Computed values

When Rb2SnBrCl5 (I4mm) is calculated with r²SCAN+rVV10, the effective mass of conduction electrons within the a–b plane is 0.49 m_e and the electron effective mass along c is 0.42 m_e.
When C8H20AuClN4O2 (C2/c) is calculated with r²SCAN+rVV10, the me* along b is 0.86 m_e and the electron m* (∥ a) is 2.2 m_e.
When Al2SnOCl6 (P21/c) is calculated with r²SCAN+rVV10, the me* along b is 3.4 m_e, the effective mass mn* for electrons 5° away from the a axis is 3.5 m_e and the electron m* at 5° relative to the a–b plane normal is 7.7 m_e.
We ran r²SCAN+rVV10 on Fr2H2Se (C2/c) and found that its me* along b is 0.45 m_e, its effective mass mn* for electrons 7° away from the a axis is 0.47 m_e and its electron m* at 7° relative to the a–b plane normal is 0.49 m_e.
When AgMn2Cl8 (P-1) is calculated with r²SCAN+U+rVV10, the me* at 18° from [1−1−1] is 26 m_e and the me* at 20° from [11−1] is 44 m_e.
When Tl2PbSiO4 (Pmn2_1) is calculated with r²SCAN+rVV10, the electron m* (∥ a) is 0.34 m_e, the electron effective mass along c is 1.9 m_e and the me* along b is 2.2 m_e.
When GaAsO4 (Cmcm) is calculated with r2SCAN meta-GGA, the electron m* (∥ a) is 0.28 m_e, the me* along b is 0.34 m_e and the electron effective mass along c is 0.38 m_e.
When Na2DyWO4(PO4) (Ibca) is calculated with r2SCAN meta-GGA, the electron m* (∥ a) is 1.8 m_e, the me* along b is 4.9 m_e and the electron effective mass along c is 13 m_e.